Bi<sub>3</sub>AuO<sub>6</sub>(1 1 0) slab [No. 10], top layer O, then O and O
functional: r2SCAN meta-GGA
outward displacement of the outermost O atoms relative to the slab centre: -0.33 Å

PbAs<sub>2</sub>O<sub>6</sub> [No. 162], H<sub>i</sub>
functional: r2SCAN with HSE06 band edges
number of unpaired electrons (q = +1): 0.00
number of unpaired electrons (q = 0): 1
number of unpaired electrons (q = -1): 0.00

RbBiCr<sub>4</sub>O<sub>14</sub> [No. 14], N<sub>O</sub>, atomic position 4e: 0.31, 0.1, 0.8
functional: HSE06 hybrid DFT
remark: further charges may be stable
E(−1/0) - E<sub>VBM</sub>: 2.16 eV
E<sub>CBM</sub> - E(−1/0): 1.27 eV

Ba<sub>3</sub>Si<sub>4</sub>(0 0 1) slab [No. 136], top layer a half layer of Ba, then Ba
functional: r2SCAN meta-GGA
workfunction: 2.4 eV